Calculated properties

[r²SCAN+U] LaNpF6 (Amm2, no. 38): magnetisation = 0.43 T
[DFT-r2SCAN] Co5Si (Cmmm): magnetisation = 1.47 T, spin polarisation at Fermi level = -43 %
[DFT-r2SCAN] Nb3Ru4Sn (Pmma, no. 51): magnetisation = 0.070 T, spin polarisation at Fermi level = 13 %
[DFT-r2SCAN] La5YIn3 (P63/mcm): magnetisation = 0.087 T, spin polarisation at Fermi level = 44 %
[DFT-r2SCAN] NaEu2O3 (Immm): magnetisation = 1.67 T, spin polarisation at Fermi level = 100 %
[DFT-r2SCAN] Ce2VO2Se2 (C2/m, no. 12): magnetisation = 0.43 T
[DFT-r2SCAN] Fe2IrSi (P4mm, no. 99): magnetisation = 1.21 T, spin polarisation at Fermi level = 12 %
[DFT-r2SCAN] Co4Rh (I4/m, no. 87): magnetisation = 1.72 T, spin polarisation at Fermi level = -63 %
[DFT-r2SCAN] PdPt7 (Fm-3m): magnetisation = 0.15 T, spin polarisation at Fermi level = 0.0 %
[DFT-r2SCAN] CaFe2Al10 (Cmcm, no. 63): magnetisation = 0.10 T, spin polarisation at Fermi level = -7 %
[DFT-r2SCAN] MoFe3Pt12 (P4/mmm, no. 123): magnetisation = 0.038 T, spin polarisation at Fermi level = 12 %
[r²SCAN+U] BiCrIrO6 (P4_2nm, no. 102): magnetisation = 0.22 T, spin polarisation at Fermi level = 52 %
[DFT-r2SCAN] ScFeP (Pnma, no. 62): magnetisation = 0.54 T, spin polarisation at Fermi level = -69 %
[DFT-r2SCAN] Ti4Mn3Cu (Pmmm): magnetisation = 0.31 T, spin polarisation at Fermi level = -39 %
[r²SCAN+U] Cs3UCl6 (P2_1/c, no. 14): magnetisation = 0.087 T
[r²SCAN+U] SrCuRuO5 (C2/c, no. 15): magnetisation = 0.12 T, spin polarisation at Fermi level = 100 %